1. In1 Sn3 [I4/mmm]: GGA-PBEsol ρ0λ along c 6.531 10⁻¹⁶ Ω m²
2. Ru5 Ta1 [P-62m]: r²SCAN ρ0λ along c 6.914 10⁻¹⁶ Ω m²
3. SrAgSi3 [I4mm], on the lattice of SrAgGe3: r²SCAN ρ0λ along c 69.23 10⁻¹⁶ Ω m²
4. Al2 Sc1 Sn1 [P4/mmm], at the lattice parameters of Mg2ScSn: GGA-PBEsol ρ0λ along c 9.133 10⁻¹⁶ Ω m²
5. Zn1 Zr1 [P4/nmm]: GGA-PBEsol ρ0λ along c 22.73 10⁻¹⁶ Ω m²
6. ordered W0.4Mo0.6 [I4/mmm]: GGA-PBEsol ρ0λ along c 6.961 10⁻¹⁶ Ω m²
7. BaPdInAl2 [I4mm]: r²SCAN ρ0λ along c 19.78 10⁻¹⁶ Ω m²
8. Pt3 Sb1 Zn2 [P-3m1], at the lattice parameters of Rh3Zn2Sb: r²SCAN ρ0λ along c 8.407 10⁻¹⁶ Ω m²
9. As1 Nb1 Zr1 [P4/nmm]: r²SCAN ρ0λ along c 17.35 10⁻¹⁶ Ω m²
10. ZnLaPt [P4/nmm]: GGA-PBEsol ρ0λ along c 32.63 10⁻¹⁶ Ω m²
11. Co1 Ga3 La1 [I4mm], at the lattice parameters of LaCoSi3: r²SCAN ρ0λ along c 18.62 10⁻¹⁶ Ω m²
12. Ag2 Ga1 Ge1 Sr1 [I4mm]: r2SCAN+D3(BJ)-ATM ρ0λ along c 10.26 10⁻¹⁶ Ω m²
13. Cu1 Sn3 Sr1 [I4mm], at the lattice parameters of SrCuGe3: GGA-PBEsol ρ0λ along c 63.68 10⁻¹⁶ Ω m²
14. Ti2 Zn1 [P-62m]: GGA-PBEsol ρ0λ along c 15.80 10⁻¹⁶ Ω m²
15. Cu4 Hf1 Y1 [P4/mmm]: r²SCAN ρ0λ along c 62.71 10⁻¹⁶ Ω m²
16. Sr2Al3Ge [P-6m2]: r²SCAN ρ0λ along c 83.83 10⁻¹⁶ Ω m²
17. MoPtNi2 [I4/mmm]: r²SCAN ρ0λ along c 25.51 10⁻¹⁶ Ω m²
18. Li2 Pt3 [P-3m1], at the lattice parameters of Pt3Ag2: GGA-PBEsol ρ0λ along c 397.0 10⁻¹⁶ Ω m²
19. La1 Ru2 Zn3 [P6/mmm]: r²SCAN ρ0λ along c 7.385 10⁻¹⁶ Ω m²
20. Ni2 Ti1 W1 Zn2 [P-3m1]: r2SCAN+rVV10 ρ0λ along c 12.55 10⁻¹⁶ Ω m²
21. ZrAuRh [I4mm]: r²SCAN ρ0λ along c 22.34 10⁻¹⁶ Ω m²
22. Ag1 Ba1 Ge3 [I4mm]: GGA-PBEsol ρ0λ along c 82.81 10⁻¹⁶ Ω m²